Relaxed structures from a DFT study of C on O's site next to Zr on Ga's site in Ga2O3 (C2/m)

They can include metastable forms and reference structures, such as a clean host or a free molecule. Learned potentials proposed many of the starting structures, and made any amorphous part.

A periodic cell (CGa67O101Zr, charge +1), relaxed in HSE06:
170
Lattice="-3.3664 -4.563 -11.2802 -1.3865 -12.168 5.6401 -10.8923 6.084 -5.6401" pbc="T T T"
Ga -13.57 1.512 -15.269
O -13.076 -4.586 -13.477
O -13.112 -1.527 -13.491
O -13.113 1.514 -13.499
Ga -10.206 -0.026 -12.95
Ga -10.21 -3.057 -12.944
O -9.214 -4.575 -12.656
O -9.213 -1.545 -12.658
Ga -13.426 -6.096 -12.304
Ga -13.408 -3.057 -12.328
Ga -13.425 0 -12.33
O -5.406 -4.574 -11.653
O -11.551 -0.007 -11.652
O -11.532 -6.111 -11.597
O -11.549 -3.046 -11.644
O -13.592 -7.613 -10.886
O -7.454 -6.089 -10.94
O -13.583 -4.587 -10.9
O -7.461 -3.055 -10.919
O -13.6 -1.524 -10.924
Ga -11.727 -10.645 -10.205
Ga -11.727 -7.603 -10.169
Ga -5.564 -6.091 -10.234
Ga -11.721 -4.562 -10.194
Ga -5.569 -3.049 -10.236
Ga -11.715 -1.514 -10.241
Ga -11.728 1.53 -10.245
O -9.791 1.532 -9.952
O -3.653 -6.098 -9.929
O -9.808 -4.523 -9.937
O -9.804 -1.508 -9.918
Ga -8.816 -9.186 -9.707
O -9.778 -7.608 -9.686
Ga -8.818 -6.028 -9.707
Ga -8.805 -3.015 -9.623
Ga -8.817 0.004 -9.631
O -12.075 -12.178 -9.082
O -5.921 -7.613 -9.053
O -5.899 -4.573 -9.084
O -12.061 -3.023 -9.073
O -5.908 -1.53 -9.076
O -12.045 0.019 -9.083
O -11.962 3.086 -9.086
O -12.004 -9.128 -9.015
O -12.004 -6.082 -9.008
O -8.335 -12.231 -7.857
O -8.32 -9.283 -7.931
O -8.321 -5.926 -7.929
O -8.339 -2.978 -7.851
O -8.356 0.035 -7.858
Ga -5.448 -13.694 -7.295
Ga -5.435 -10.671 -7.302
Ga -5.339 -7.619 -7.305
Ga -5.458 -4.562 -7.305
Ga -11.6 -3.015 -7.298
Ga -5.47 -1.518 -7.297
Ga -11.596 0.017 -7.305
Ga -11.581 3.058 -7.292
Ga -11.58 -9.123 -7.209
Ga -11.583 -6.086 -7.204
O -4.443 -12.186 -7.007
O -10.588 -10.696 -7.022
O -4.424 -9.163 -7.009
O -4.442 -6.066 -7.013
O -10.593 -4.513 -7.012
O -4.482 -3.039 -7.009
O -10.606 -1.496 -7.012
O -10.605 1.534 -7.015
O -10.581 4.573 -7.039
Zr -8.604 -7.605 -6.842
Ga -8.685 -13.733 -6.689
Ga -8.68 -10.755 -6.68
Ga -8.69 -4.455 -6.675
Ga -2.582 -3.058 -6.71
Ga -8.697 -1.472 -6.686
Ga -8.698 1.545 -6.704
C -10.702 -7.603 -6.337
O -6.793 -13.709 -6.002
O -6.778 -10.683 -6.011
O -13.028 -9.169 -5.984
O -6.692 -7.613 -5.988
O -13.029 -6.033 -5.978
O -6.791 -4.536 -6.003
O -6.808 -1.501 -5.996
O -6.82 1.546 -6.02
O -8.843 -12.195 -5.273
O -8.749 -9.196 -5.261
O -8.753 -6.018 -5.253
O -2.729 -4.574 -5.273
O -8.852 -3.017 -5.263
O -2.775 -1.515 -5.275
O -8.859 0.012 -5.278
O -8.857 3.049 -5.306
O -11.032 -7.6 -4.836
Ga -13.223 -7.6 -4.654
Ga -6.945 -12.186 -4.59
Ga -6.905 -9.158 -4.552
Ga -6.967 -3.026 -4.587
Ga -6.985 0.007 -4.587
Ga -6.97 3.042 -4.603
Ga -6.913 -6.052 -4.542
O -5.045 -15.219 -4.275
O -5.038 -12.175 -4.268
O -5.016 -9.134 -4.27
O -5.028 -6.085 -4.258
O -11.175 -4.56 -4.296
O -11.184 -1.518 -4.265
O -5.08 0.011 -4.266
O -11.179 1.52 -4.262
O -5.067 -3.046 -4.25
Ga -4.064 -13.699 -3.97
Ga -4.043 -10.661 -3.976
Ga -10.133 -9.17 -4.045
Ga -4.035 -7.608 -3.979
Ga -10.133 -6.027 -4.031
Ga -4.057 -4.556 -3.983
Ga -10.202 -3.031 -3.965
Ga -4.11 -1.512 -3.979
Ga -10.194 -0.002 -3.967
Ga -10.182 3.036 -3.989
O -7.278 -10.665 -3.423
O -7.277 -7.605 -3.436
O -7.286 -4.541 -3.406
O -7.304 -1.519 -3.42
O -7.321 1.526 -3.437
O -9.789 -9.082 -2.268
O -9.776 -6.102 -2.252
O -3.621 -13.688 -2.195
O -3.614 -10.638 -2.201
O -3.591 -7.603 -2.204
O -3.583 -4.553 -2.214
O -9.725 -3.053 -2.193
O -3.594 -1.528 -2.221
O -3.585 1.495 -2.217
Ga -6.833 -7.594 -1.652
Ga -6.839 -10.64 -1.646
Ga -6.836 -4.553 -1.633
Ga -6.851 -1.525 -1.646
O -5.87 -12.166 -1.359
O -5.853 -9.117 -1.369
O -5.84 -6.073 -1.374
O -11.978 -4.563 -1.368
O -5.856 -3.036 -1.287
Ga -3.971 -12.152 -1.06
Ga -3.921 -6.084 -1.061
Ga -3.921 -3.042 -1.064
Ga -3.927 -0.011 -1.062
Ga -3.941 -9.12 -1.039
Ga -10.069 -7.595 -1.049
Ga -10.072 -4.562 -1.035
O -2.051 -9.114 -0.361
O -8.199 -7.6 -0.383
O -2.043 -6.074 -0.366
O -2.037 -3.038 -0.36
O -8.179 -4.564 -0.334
O -4.086 -4.56 0.341
O -4.126 -10.622 0.378
O -4.096 -7.598 0.365
O -10.234 -6.073 0.356
Ga -2.225 -10.644 1.041
Ga -2.206 -7.61 1.045
Ga -2.195 -4.572 1.048
O -6.446 -6.124 1.337
O -6.454 -9.13 1.368
Ga -5.468 -10.646 1.659
Ga -5.441 -7.631 1.655
O -2.453 -12.201 2.194
O -2.53 -9.135 2.208
O -2.528 -6.09 2.203
Ga -2.074 -12.164 3.987

A periodic cell (CGa67O101Zr, charge -1), relaxed in HSE06:
170
Lattice="-3.3664 -4.563 -11.2802 -1.3865 -12.168 5.6401 -10.8923 6.084 -5.6401" pbc="T T T"
Ga -13.505 1.555 -15.25
O -13.072 -4.567 -13.49
O -13.081 -1.531 -13.458
O -13.091 1.526 -13.459
Ga -10.164 -3.04 -12.933
Ga -10.244 0.027 -12.946
O -9.256 -1.476 -12.658
O -9.155 -4.553 -12.641
Ga -13.41 -6.087 -12.335
Ga -13.409 -3.056 -12.318
Ga -13.441 0.002 -12.313
C -5.461 -4.498 -11.664
O -11.521 -6.067 -11.645
O -11.528 -3.041 -11.642
O -11.566 0.017 -11.627
O -13.588 -7.578 -10.922
O -13.582 -4.555 -10.918
O -7.536 -2.838 -10.898
O -13.602 -1.517 -10.904
O -7.594 -6.314 -10.829
Ga -5.562 -3.01 -10.363
Ga -11.726 -10.645 -10.237
Ga -11.746 -7.611 -10.228
Zr -5.636 -5.961 -10.16
Ga -11.705 -4.55 -10.238
Ga -11.723 -1.505 -10.22
Ga -11.727 1.53 -10.216
O -9.872 -7.651 -9.873
O -9.806 -4.542 -9.896
O -9.839 -1.49 -9.875
O -9.813 1.529 -9.9
O -3.568 -6.092 -9.836
Ga -8.818 -9.132 -9.617
Ga -8.925 -6.113 -9.589
Ga -8.818 -3.007 -9.617
Ga -8.815 0.01 -9.629
O -12.087 -12.162 -9.082
O -12.11 -9.134 -9.069
O -12.045 -6.071 -9.079
O -12.062 -3.033 -9.07
O -5.86 -1.515 -9.12
O -12.079 0.014 -9.058
O -12.059 3.047 -9.064
O -5.899 -7.762 -8.996
O -6.037 -4.475 -8.873
O -8.39 -12.131 -7.853
O -8.345 -0.002 -7.854
O -8.378 -9.116 -7.84
O -8.385 -6.091 -7.834
O -8.392 -3.037 -7.831
Ga -5.432 -10.67 -7.296
Ga -11.615 -9.112 -7.304
Ga -11.602 -6.073 -7.302
Ga -11.586 -3.031 -7.301
Ga -5.452 -1.528 -7.341
Ga -11.591 0.011 -7.293
Ga -11.588 3.058 -7.287
Ga -5.432 -7.658 -7.24
Ga -5.434 -4.541 -7.165
O -10.55 4.55 -7.055
O -4.427 -12.179 -7.025
O -10.633 -10.629 -7.014
O -4.426 -9.163 -6.97
O -10.622 -7.598 -7.013
O -4.465 -6.1 -7.011
O -10.609 -4.557 -7.011
O -4.441 -3.021 -6.971
O -10.605 -1.51 -7
O -10.594 1.525 -7.012
Ga -8.723 -13.648 -6.68
Ga -8.707 -10.63 -6.684
Ga -8.706 -7.605 -6.674
Ga -8.697 -4.561 -6.685
Ga -2.535 -3.024 -6.683
Ga -8.685 -1.519 -6.687
Ga -8.681 1.516 -6.698
O -6.792 -13.562 -6.054
O -6.789 -10.615 -6.016
O -12.944 -9.117 -5.99
O -6.801 -7.606 -5.986
O -12.94 -6.072 -6.018
O -6.822 -4.573 -5.951
O -6.79 -1.53 -6.026
O -6.791 1.507 -6.015
O -8.864 -12.101 -5.28
O -8.857 -9.117 -5.278
O -8.86 -6.093 -5.273
O -2.725 -4.562 -5.261
O -8.846 -3.036 -5.267
O -2.71 -1.514 -5.281
O -8.838 -0.011 -5.278
O -8.836 3.014 -5.28
Ga -6.945 -12.154 -4.624
Ga -6.958 -9.127 -4.599
Ga -13.098 -7.602 -4.582
Ga -6.98 -6.091 -4.57
Ga -6.978 -3.047 -4.572
Ga -6.952 -0.003 -4.607
Ga -6.972 3.045 -4.598
O -5.022 -12.145 -4.282
O -5.04 -9.116 -4.266
O -11.177 -7.613 -4.284
O -5.054 -6.089 -4.272
O -11.166 -4.559 -4.289
O -5.068 -3.074 -4.294
O -11.171 -1.531 -4.267
O -5.042 -0.002 -4.308
O -11.157 1.509 -4.261
O -4.996 -15.186 -4.213
Ga -4.036 -13.662 -3.974
Ga -4.041 -10.63 -3.99
Ga -10.197 -9.129 -3.979
Ga -4.055 -7.599 -3.97
Ga -10.207 -6.089 -3.978
Ga -4.063 -4.573 -3.96
Ga -10.185 -3.048 -3.97
Ga -4.084 -1.546 -4.026
Ga -10.18 -0.016 -3.979
Ga -10.141 3.011 -3.956
O -7.29 -10.646 -3.45
O -7.302 -7.617 -3.431
O -7.319 -4.575 -3.419
O -7.262 -1.512 -3.429
O -7.273 1.517 -3.433
O -3.686 -1.59 -2.252
O -3.699 1.641 -2.301
O -3.568 -13.669 -2.199
O -3.586 -10.639 -2.217
O -9.702 -9.142 -2.215
O -3.602 -7.606 -2.197
O -9.694 -6.09 -2.223
O -3.626 -4.589 -2.189
O -9.675 -3.034 -2.213
Ga -6.84 -10.659 -1.677
Ga -6.848 -7.625 -1.657
Ga -6.861 -4.585 -1.651
Ga -6.79 -1.51 -1.648
O -5.845 -12.174 -1.392
O -5.848 -9.14 -1.39
O -5.867 -6.104 -1.368
O -11.911 -4.54 -1.428
O -5.879 -3.074 -1.366
Ga -3.829 0.06 -1.221
Ga -3.931 -12.159 -1.054
Ga -3.933 -9.131 -1.052
Ga -10.066 -7.608 -1.071
Ga -10.054 -4.564 -1.07
Ga -3.951 -6.1 -1.024
Ga -3.969 -3.067 -1.033
O -2.041 -9.126 -0.368
O -8.196 -7.612 -0.371
O -2.039 -6.109 -0.354
O -8.197 -4.573 -0.355
O -2.051 -3.126 -0.37
O -4.101 -10.641 0.335
O -10.226 -6.085 0.345
O -4.105 -7.62 0.367
O -4.11 -4.628 0.377
Ga -2.196 -10.657 1.044
Ga -2.199 -7.632 1.046
Ga -2.195 -4.62 1.047
O -6.46 -9.089 1.303
O -6.456 -6.08 1.369
Ga -5.482 -10.616 1.578
Ga -5.458 -7.594 1.656
O -2.487 -12.167 2.172
O -2.53 -9.141 2.197
O -2.524 -6.131 2.213
Ga -2.098 -12.15 3.999
Ga -2.063 -9.141 3.974

A periodic cell (CGa67O101Zr, charge +1), relaxed in DD-r2SCAN (26.5% exact exchange):
170
Lattice="-3.3153 -4.5262 -11.2031 -1.3831 -12.0698 5.6015 -10.7797 6.0349 -5.6015" pbc="T T T"
Ga -13.408 1.499 -15.165
O -12.919 -4.55 -13.385
O -12.955 -1.515 -13.399
O -12.956 1.502 -13.407
Ga -10.094 -3.035 -12.857
Ga -10.092 -0.029 -12.863
O -9.101 -4.539 -12.572
O -9.101 -1.535 -12.575
Ga -13.275 -6.048 -12.22
Ga -13.257 -3.033 -12.244
Ga -13.274 0.001 -12.245
O -5.331 -4.537 -11.57
O -11.416 -3.022 -11.561
O -11.418 -0.008 -11.569
O -11.396 -6.064 -11.513
O -7.365 -6.041 -10.868
O -13.454 -1.512 -10.854
O -13.446 -7.553 -10.817
O -13.438 -4.551 -10.831
O -7.373 -3.033 -10.848
Ga -5.494 -6.042 -10.163
Ga -5.498 -3.025 -10.167
Ga -11.587 -1.502 -10.172
Ga -11.6 1.515 -10.174
Ga -11.6 -10.562 -10.139
Ga -11.597 -7.543 -10.102
Ga -11.594 -4.524 -10.128
O -3.602 -6.049 -9.857
O -9.7 -4.485 -9.867
O -9.683 1.519 -9.883
O -9.696 -1.496 -9.848
Ga -8.711 -9.116 -9.641
O -9.666 -7.547 -9.6
Ga -8.712 -5.976 -9.642
Ga -8.699 -2.99 -9.556
Ga -8.711 0.004 -9.565
O -11.954 -12.082 -9.021
O -11.886 -9.057 -8.958
O -5.858 -7.552 -8.988
O -11.885 -6.032 -8.951
O -5.832 -4.536 -9.022
O -11.941 -2.999 -9.012
O -5.844 -1.518 -9.014
O -11.923 0.017 -9.02
O -11.838 3.061 -9.024
O -8.21 -9.225 -7.881
O -8.211 -5.862 -7.879
O -8.234 -12.136 -7.803
O -8.238 -2.951 -7.797
O -8.255 0.035 -7.805
Ga -5.375 -10.587 -7.253
Ga -5.275 -7.558 -7.255
Ga -5.398 -4.524 -7.256
Ga -11.478 0.017 -7.256
Ga -5.388 -13.583 -7.246
Ga -11.471 -9.058 -7.166
Ga -11.474 -6.03 -7.161
Ga -11.484 -2.99 -7.25
Ga -5.41 -1.506 -7.248
Ga -11.464 3.033 -7.243
O -4.385 -12.088 -6.962
O -10.475 -10.612 -6.979
O -4.366 -9.092 -6.964
O -4.384 -6.016 -6.969
O -10.48 -4.476 -6.97
O -4.425 -3.014 -6.963
O -10.491 -1.484 -6.967
O -10.49 1.522 -6.97
O -10.468 4.536 -6.993
Zr -8.512 -7.544 -6.809
Ga -2.544 -3.033 -6.662
Ga -8.602 1.533 -6.659
Ga -8.588 -13.624 -6.642
Ga -8.583 -10.671 -6.634
Ga -8.594 -4.417 -6.628
Ga -8.601 -1.459 -6.639
C -10.598 -7.542 -6.309
O -6.714 -13.599 -5.957
O -6.698 -10.6 -5.965
O -6.71 -4.497 -5.957
O -6.73 -1.488 -5.951
O -6.742 1.533 -5.976
O -12.892 -9.098 -5.94
O -6.611 -7.551 -5.944
O -12.894 -5.981 -5.935
O -8.766 3.024 -5.275
O -8.752 -12.099 -5.24
O -8.659 -9.128 -5.23
O -8.663 -5.964 -5.222
O -2.696 -4.538 -5.24
O -8.76 -2.991 -5.231
O -2.737 -1.503 -5.242
O -8.768 0.013 -5.246
O -10.926 -7.538 -4.796
Ga -6.872 -12.088 -4.559
Ga -13.079 -7.539 -4.623
Ga -6.892 -3.002 -4.557
Ga -6.911 0.007 -4.558
Ga -6.897 3.017 -4.574
Ga -6.833 -9.084 -4.524
Ga -6.841 -6.003 -4.516
O -11.064 -4.522 -4.266
O -4.99 -15.096 -4.243
O -4.983 -12.078 -4.236
O -4.961 -9.061 -4.238
O -4.974 -6.037 -4.226
O -5.011 -3.021 -4.217
O -11.072 -1.505 -4.233
O -5.025 0.011 -4.234
O -11.067 1.508 -4.23
Ga -10.028 -9.094 -4.019
Ga -3.983 -7.547 -3.951
Ga -10.029 -5.981 -4.005
Ga -4.007 -4.52 -3.955
Ga -4.055 -1.5 -3.952
Ga -10.071 3.011 -3.961
Ga -4.011 -13.589 -3.943
Ga -3.992 -10.575 -3.949
Ga -10.093 -3.007 -3.938
Ga -10.084 -0.002 -3.94
O -7.21 -10.58 -3.4
O -7.21 -7.544 -3.414
O -7.217 -4.504 -3.383
O -7.235 -1.507 -3.397
O -7.253 1.513 -3.414
O -9.686 -9.009 -2.255
O -3.573 -13.578 -2.18
O -3.567 -10.552 -2.186
O -3.543 -7.542 -2.189
O -9.672 -6.052 -2.239
O -3.536 -4.516 -2.199
O -9.619 -3.03 -2.179
O -3.545 -1.516 -2.206
O -3.537 1.482 -2.202
Ga -6.775 -10.554 -1.636
Ga -6.769 -7.532 -1.644
Ga -6.771 -4.516 -1.624
Ga -6.786 -1.513 -1.637
O -5.809 -12.068 -1.352
O -5.792 -9.043 -1.363
O -5.779 -6.024 -1.368
O -11.859 -4.526 -1.362
O -5.795 -3.012 -1.278
Ga -3.929 -12.054 -1.051
Ga -3.879 -6.036 -1.054
Ga -3.878 -3.018 -1.056
Ga -3.885 -0.011 -1.054
Ga -3.899 -9.047 -1.032
Ga -9.97 -7.534 -1.043
Ga -9.972 -4.526 -1.029
O -2.028 -9.04 -0.355
O -8.117 -7.539 -0.379
O -2.02 -6.026 -0.36
O -2.014 -3.014 -0.352
O -8.095 -4.525 -0.328
O -10.14 -6.025 0.348
O -4.049 -4.523 0.335
O -4.089 -10.536 0.372
O -4.06 -7.536 0.359
Ga -2.206 -10.556 1.034
Ga -2.187 -7.548 1.037
Ga -2.177 -4.534 1.042
O -6.39 -6.078 1.329
O -6.397 -9.057 1.361
Ga -5.414 -10.56 1.649
Ga -5.386 -7.571 1.645
O -2.438 -12.103 2.179
O -2.517 -9.06 2.193
O -2.513 -6.041 2.188
Ga -2.065 -12.065 3.959

A periodic cell (CGa67O101Zr, charge -1), relaxed in DD-r2SCAN (26.5% exact exchange):
170
Lattice="-3.3153 -4.5262 -11.2031 -1.3831 -12.0698 5.6015 -10.7797 6.0349 -5.6015" pbc="T T T"
Ga -13.34 1.544 -15.145
O -12.915 -4.533 -13.396
O -12.921 -1.522 -13.364
O -12.931 1.513 -13.367
Ga -10.128 0.026 -12.858
Ga -10.047 -3.016 -12.842
O -9.044 -4.518 -12.554
O -9.142 -1.464 -12.572
Ga -13.259 -6.04 -12.249
Ga -13.257 -3.034 -12.232
Ga -13.289 0.001 -12.23
O -11.387 -6.021 -11.559
C -5.379 -4.461 -11.582
O -11.394 -3.018 -11.556
O -11.432 0.016 -11.544
O -13.442 -7.519 -10.85
O -7.512 -6.261 -10.768
O -13.435 -4.521 -10.846
O -7.445 -2.817 -10.825
O -13.455 -1.506 -10.834
Ga -5.492 -2.986 -10.281
Ga -11.594 -10.562 -10.168
Ga -11.616 -7.552 -10.158
Ga -11.578 -4.514 -10.166
Ga -11.594 -1.495 -10.151
Zr -5.559 -5.913 -10.093
Ga -11.597 1.515 -10.148
O -9.76 -7.593 -9.801
O -3.503 -6.046 -9.763
O -9.698 -4.505 -9.822
O -9.728 -1.48 -9.802
O -9.702 1.514 -9.828
Ga -8.708 -9.06 -9.55
Ga -8.707 0.007 -9.561
Ga -8.82 -6.064 -9.523
Ga -8.711 -2.985 -9.548
O -5.796 -1.498 -9.052
O -11.963 -12.065 -9.02
O -11.985 -9.063 -9.007
O -11.921 -6.025 -9.015
O -11.939 -3.009 -9.007
O -11.955 0.012 -8.997
O -11.936 3.019 -9.003
O -5.842 -7.711 -8.93
O -5.971 -4.419 -8.813
O -8.285 -12.035 -7.799
O -8.276 -9.045 -7.785
O -8.28 -6.043 -7.782
O -8.29 -3.012 -7.775
O -8.241 -0.004 -7.798
Ga -11.494 -9.039 -7.254
Ga -11.482 -6.026 -7.251
Ga -11.466 -3.009 -7.25
Ga -5.39 -1.515 -7.288
Ga -5.37 -10.586 -7.246
Ga -5.371 -7.599 -7.19
Ga -11.472 0.009 -7.244
Ga -11.467 3.031 -7.239
Ga -5.37 -4.501 -7.117
O -4.369 -12.083 -6.978
O -10.515 -10.544 -6.968
O -10.504 -7.538 -6.967
O -4.408 -6.051 -6.973
O -10.491 -4.522 -6.966
O -10.489 -1.499 -6.953
O -10.477 1.51 -6.967
O -10.43 4.508 -7.014
O -4.368 -9.091 -6.924
O -4.38 -2.995 -6.923
Ga -8.582 1.502 -6.651
Ga -8.623 -13.539 -6.633
Ga -8.609 -10.546 -6.637
Ga -8.607 -7.545 -6.629
Ga -8.597 -4.526 -6.639
Ga -2.494 -3.001 -6.636
Ga -8.588 -1.507 -6.638
O -6.713 -13.454 -6.005
O -6.709 -10.529 -5.97
O -12.801 -6.025 -5.971
O -6.71 -1.519 -5.978
O -6.71 1.493 -5.969
O -12.805 -9.045 -5.945
O -6.722 -7.546 -5.941
O -6.743 -4.537 -5.909
O -8.771 -12.005 -5.246
O -8.764 -9.045 -5.245
O -8.767 -6.045 -5.242
O -2.69 -4.527 -5.23
O -8.753 -3.013 -5.233
O -2.673 -1.504 -5.247
O -8.745 -0.012 -5.243
O -8.74 2.987 -5.249
Ga -6.871 -12.055 -4.591
Ga -6.884 -9.054 -4.567
Ga -12.965 -7.543 -4.551
Ga -6.877 -0.004 -4.573
Ga -6.895 3.018 -4.566
Ga -6.905 -6.043 -4.541
Ga -6.904 -3.023 -4.54
O -11.063 -7.554 -4.252
O -11.052 -4.525 -4.257
O -5.011 -3.051 -4.262
O -4.986 -0.004 -4.275
O -4.941 -15.062 -4.176
O -4.967 -12.046 -4.248
O -4.985 -9.043 -4.234
O -4.998 -6.041 -4.243
O -11.058 -1.522 -4.234
O -11.043 1.494 -4.228
Ga -3.988 -10.544 -3.961
Ga -10.085 -9.058 -3.95
Ga -10.095 -6.042 -3.951
Ga -4.032 -1.535 -3.998
Ga -3.984 -13.551 -3.945
Ga -4.002 -7.539 -3.942
Ga -4.009 -4.537 -3.933
Ga -10.075 -3.026 -3.941
Ga -10.07 -0.019 -3.95
Ga -10.024 2.981 -3.927
O -7.22 -10.56 -3.424
O -7.232 -7.556 -3.407
O -7.249 -4.54 -3.397
O -7.193 -1.501 -3.403
O -7.203 1.504 -3.406
O -3.656 1.626 -2.282
O -3.518 -13.559 -2.183
O -3.537 -10.555 -2.201
O -9.594 -9.07 -2.2
O -3.553 -7.547 -2.182
O -9.585 -6.043 -2.208
O -3.577 -4.555 -2.176
O -9.567 -3.011 -2.197
O -3.641 -1.581 -2.237
Ga -6.774 -10.575 -1.665
Ga -6.782 -7.566 -1.646
Ga -6.796 -4.552 -1.641
Ga -6.725 -1.501 -1.635
O -5.781 -12.076 -1.382
O -5.785 -9.068 -1.382
O -5.804 -6.057 -1.362
O -11.788 -4.505 -1.424
O -5.818 -3.054 -1.361
Ga -3.79 0.055 -1.208
Ga -9.961 -7.549 -1.063
Ga -9.95 -4.529 -1.061
Ga -3.887 -12.063 -1.045
Ga -3.889 -9.059 -1.043
Ga -3.907 -6.053 -1.018
Ga -3.927 -3.047 -1.028
O -2.015 -9.055 -0.36
O -8.11 -7.552 -0.364
O -2.026 -3.109 -0.365
O -2.014 -6.063 -0.348
O -8.112 -4.538 -0.348
O -4.061 -10.558 0.331
O -10.129 -6.037 0.337
O -4.065 -7.562 0.361
O -4.072 -4.593 0.37
Ga -2.176 -10.573 1.038
Ga -2.179 -7.574 1.04
Ga -2.175 -4.587 1.04
O -6.398 -9.018 1.298
O -6.395 -6.033 1.363
Ga -5.426 -10.533 1.57
Ga -5.399 -7.535 1.646
O -2.473 -12.072 2.159
O -2.517 -9.07 2.184
O -2.51 -6.085 2.198
Ga -2.054 -9.071 3.949
Ga -2.079 -12.054 3.969

A periodic cell (CGa67O101Zr, charge +1), relaxed in r2SCAN:
170
Lattice="-3.3555 -4.5596 -11.2827 -1.3864 -12.1589 5.6413 -10.8701 6.0794 -5.6413" pbc="T T T"
Ga -13.532 1.51 -15.27
O -13.027 -4.584 -13.479
O -13.064 -1.527 -13.493
O -13.066 1.512 -13.502
Ga -10.187 -0.029 -12.957
Ga -10.19 -3.057 -12.95
O -9.188 -4.572 -12.663
O -9.188 -1.546 -12.666
Ga -13.394 -6.093 -12.306
Ga -13.377 -3.055 -12.331
Ga -13.393 0 -12.333
O -11.498 -6.108 -11.59
O -5.387 -4.572 -11.649
O -11.519 -3.045 -11.64
O -11.521 -0.008 -11.649
O -13.565 -7.608 -10.895
O -7.436 -6.086 -10.948
O -13.557 -4.583 -10.91
O -7.445 -3.056 -10.927
O -13.574 -1.523 -10.933
Ga -11.702 -10.64 -10.209
Ga -11.701 -7.599 -10.169
Ga -5.549 -6.087 -10.235
Ga -11.697 -4.557 -10.198
Ga -5.553 -3.047 -10.238
Ga -11.69 -1.513 -10.243
Ga -11.702 1.527 -10.246
O -9.77 1.531 -9.951
O -3.641 -6.095 -9.929
O -9.788 -4.517 -9.934
O -9.783 -1.507 -9.915
Ga -8.789 -9.185 -9.709
Ga -8.79 -6.018 -9.708
O -9.752 -7.602 -9.639
Ga -8.778 -3.011 -9.62
Ga -8.791 0.005 -9.629
O -12.067 -12.171 -9.085
O -5.926 -7.608 -9.054
O -5.896 -4.569 -9.087
O -12.054 -3.021 -9.076
O -5.909 -1.529 -9.078
O -12.036 0.018 -9.085
O -11.953 3.082 -9.088
O -11.998 -9.124 -9.02
O -11.998 -6.076 -9.012
O -8.298 -12.226 -7.857
O -8.272 -9.3 -7.938
O -8.273 -5.899 -7.936
O -8.302 -2.973 -7.85
O -8.319 0.035 -7.859
Ga -5.439 -13.684 -7.3
Ga -5.427 -10.665 -7.307
Ga -5.329 -7.614 -7.309
Ga -5.45 -4.557 -7.31
Ga -11.581 -3.012 -7.304
Ga -5.461 -1.516 -7.302
Ga -11.576 0.017 -7.31
Ga -11.561 3.055 -7.297
Ga -11.562 -9.12 -7.217
Ga -11.566 -6.079 -7.213
O -10.555 4.569 -7.054
O -4.428 -12.177 -7.013
O -10.564 -10.69 -7.032
O -4.41 -9.158 -7.016
O -4.428 -6.061 -7.021
O -10.569 -4.509 -7.022
O -4.468 -3.036 -7.014
O -10.581 -1.495 -7.019
O -10.58 1.533 -7.022
Zr -8.585 -7.6 -6.878
Ga -8.664 -13.725 -6.69
Ga -8.659 -10.75 -6.681
Ga -8.67 -4.45 -6.675
Ga -2.572 -3.055 -6.711
Ga -8.676 -1.47 -6.686
Ga -8.677 1.543 -6.707
C -10.681 -7.598 -6.362
O -6.774 -13.7 -5.997
O -6.757 -10.678 -6.005
O -12.998 -9.166 -5.982
O -6.677 -7.607 -5.989
O -12.999 -6.025 -5.977
O -6.769 -4.53 -5.996
O -6.789 -1.499 -5.99
O -6.8 1.544 -6.016
O -8.827 -12.189 -5.278
O -8.734 -9.191 -5.275
O -8.737 -6.012 -5.266
O -2.725 -4.571 -5.281
O -8.835 -3.012 -5.269
O -2.766 -1.514 -5.283
O -8.843 0.014 -5.284
O -8.84 3.047 -5.315
O -11.017 -7.594 -4.834
Ga -13.187 -7.594 -4.654
Ga -6.931 -12.177 -4.59
Ga -6.894 -9.15 -4.559
Ga -6.951 -3.024 -4.587
Ga -6.969 0.007 -4.589
Ga -6.956 3.039 -4.605
Ga -6.902 -6.049 -4.55
O -5.034 -15.207 -4.272
O -5.028 -12.167 -4.264
O -5.008 -9.127 -4.268
O -5.019 -6.082 -4.256
O -11.154 -4.557 -4.294
O -11.162 -1.517 -4.261
O -5.068 0.01 -4.262
O -11.157 1.518 -4.258
O -5.056 -3.043 -4.241
Ga -4.049 -13.689 -3.968
Ga -4.03 -10.652 -3.975
Ga -10.106 -9.161 -4.045
Ga -4.021 -7.603 -3.978
Ga -10.106 -6.025 -4.031
Ga -4.044 -4.555 -3.982
Ga -10.176 -3.03 -3.962
Ga -4.091 -1.511 -3.978
Ga -10.167 -0.003 -3.964
Ga -10.153 3.033 -3.987
O -7.281 -10.656 -3.425
O -7.28 -7.6 -3.44
O -7.287 -4.538 -3.408
O -7.304 -1.518 -3.42
O -7.322 1.524 -3.439
O -9.751 -9.076 -2.269
O -9.737 -6.096 -2.252
O -3.595 -13.678 -2.195
O -3.59 -10.629 -2.202
O -3.565 -7.598 -2.205
O -3.558 -4.55 -2.215
O -9.687 -3.051 -2.193
O -3.567 -1.528 -2.222
O -3.558 1.492 -2.218
Ga -6.83 -10.631 -1.651
Ga -6.824 -7.588 -1.659
Ga -6.826 -4.55 -1.638
Ga -6.841 -1.525 -1.649
O -5.856 -12.157 -1.365
O -5.839 -9.109 -1.375
O -5.826 -6.069 -1.38
O -11.953 -4.559 -1.374
O -5.844 -3.034 -1.279
Ga -3.961 -12.142 -1.06
Ga -10.047 -7.59 -1.051
Ga -3.911 -6.081 -1.063
Ga -3.91 -3.041 -1.066
Ga -3.916 -0.011 -1.063
Ga -3.931 -9.113 -1.041
Ga -10.051 -4.558 -1.036
O -2.043 -9.107 -0.355
O -8.179 -7.594 -0.378
O -2.035 -6.07 -0.361
O -2.029 -3.037 -0.353
O -8.157 -4.558 -0.325
O -10.218 -6.069 0.348
O -4.08 -4.557 0.335
O -4.121 -10.614 0.372
O -4.091 -7.591 0.359
Ga -2.221 -10.635 1.042
Ga -2.201 -7.604 1.044
Ga -2.191 -4.568 1.05
O -6.437 -6.123 1.341
O -6.445 -9.124 1.373
Ga -5.453 -10.638 1.662
Ga -5.425 -7.628 1.659
O -2.466 -12.19 2.194
O -2.542 -9.128 2.208
O -2.537 -6.086 2.202
Ga -2.076 -12.154 3.985
